Simulation summary

According to DFT-r2SCAN, Al$_2$GeSe [#122] (biaxially strained by -2.4% in the (001) plane) has a theoretical smallest direct gap of 1.755 eV.